We ran RPBE ΔSCF on r2SCAN+rVV10 geometries on a surface Ti atom (bonded to H and 8 Si, and to C and Al of the adsorbate; 0.1 Å above the adsorbate-free surface's top heavy atom) beside intact adsorbed AlEt3 on clean (001) face of TiSi₂ in the C54 structure (adsorbed at an areal density of 0.64/nm²) (remark: its lab check passed, but had no case like this; the thin slab distorts; the surface is metastable, as it has a lower form; its calibration, in a metal, may not carry over) and found that its EB(Ti 2p3/2) (EF = 0, calibrated to one experimental line) is 454.05 eV. We ran r2SCAN ΔSCF on a Ti atom (bonded to 1 O at 1.93 Å and 5 N at 2.06 to 2.26 Å; in the electrode's outer plane) in a stack of O-enriched TiN(001)/monoclinic HfO₂(010)/TiN(001) heterostructure (O excess of 7.5 nm⁻²) (remark: atoms' shifts narrowly missed their lab check; one small model of the interface) and found that its EB(Ti 2p3/2) relative to EF, calibrated to one measured peak is 455.97 eV and its Ti 2p core-level shift (CLS) with respect to the mean line inside the electrode is 0.82 eV. We ran r2SCAN ΔSCF on r2SCAN+rVV10 geometries on a surface Ti atom (bonded to H and 5 N; 0.1 Å above the adsorbate-free surface's top heavy atom) beside reacted HBr (split into Br (on Ti) and H (on Ti)) on clean TiN(100) surface (adsorbed at an areal density of 0.86/nm²) (remark: its lab check passed, but had no case like this; its calibration, in a metal, may not carry over; other products may be lower) and found that its EB(Ti 2p3/2) (EF = 0, calibrated to one experimental line) is 455.01 eV.